HSE06+D3 gives AlGeSe (space group No. 166) a magnetic moment of 0.0 Bohr magnetons per atom.
hybrid DFT (HSE06) gives Zr5Y2O13 (space group No. 1) a calculated band gap Eg of 5.7 eV.
DFT (r2SCAN) predicts that Al3NbO12P2 (space group No. 20) has a depth of the electron polaron state below the conduction band minimum of 2.33 eV, a stabilization energy due to electron self-trapping of 1.13 eV and an energy level below the CBM of an electron self-trapped on Nb of 2.33 eV.
DFT (r2SCAN) predicts that Zr(TeO3)2 (space group P21/c) has a modulus of elasticity in shear of 21 GPa and a Young's modulus E of 52 GPa.
DFT (r2SCAN) predicts that Zr9Hg4N6 (space group No. 166) has a formation enthalpy of -1.3 eV atom⁻¹.
DFT (r2SCAN) predicts that SnGa2BeAs4 (space group No. 121) has a bulk modulus B0 of 70 GPa.
SCAN predicts that Al2Ru3Zr (space group No. 164) has a crystal density of 8.56 g cm⁻³ and a DOS at the Fermi level of 0.59 per eV per atom.
DFT (r2SCAN) predicts that Ca3AgZnAl11Te20 (space group P1) has a formation enthalpy of -0.7 eV atom⁻¹.
DFT (r2SCAN) gives the (0001) surface of MnIr2Al4 (space group R-3m) (remark: on (0001), next to Al and Ir) a H2 dissociation barrier starting from the gas-phase molecule at the r2SCAN level of 0.22 eV, a H2 dissociation TS energy (r2SCAN) of 0.22 eV and an energy of dissociatively adsorbed H2 with adjacent fragments, using the r²SCAN functional of -0.77 eV.
DFT (r2SCAN) gives Ac3AsS2 (space group No. 139) a magnetic moment of 0.0 Bohr magnetons per atom.
DFT (r2SCAN) gives RhY4Se3 (space group No. 65) a modulus of elasticity in shear of 38 GPa and a Young's modulus E of 96 GPa.
hybrid DFT (HSE06) gives Sc4Ni5Mg10O21 (space group No. 12) a calculated smallest direct band-gap energy Eg,dir of 5.10 eV and an E_hull (compound itself excluded from the hull) of 49 meV atom⁻¹.
DFT (r2SCAN) gives V8Li6NaB18F2 (space group No. 156) a crystal density of 3.50 g cm⁻³, an E_hull (compound itself excluded from the hull) of 29 meV atom⁻¹, a crystal binding energy relative to isolated atoms of 5.50 eV atom⁻¹ and a DOS at the Fermi level of 0.32 per eV per atom.
r2SCAN+rVV10 gives ZnNaAs (space group No. 129) a formation enthalpy of -0.5 eV atom⁻¹.
r2SCAN (on a learned potential's structures, which DFT didn't relax again where its forces were small, with any size correction from that potential's own relaxations) gives Nb2Li6O7 (space group No. 2) (remark: here with no correction for the supercell's size) a migration barrier Em for 3D O diffusion by the vacancy mechanism of 2.66 eV.
DFT (r2SCAN) predicts that ordered W0.5Mo0.5O3 (space group No. 146) has a modulus of elasticity in shear of 26 GPa and a Young's modulus E of 63 GPa.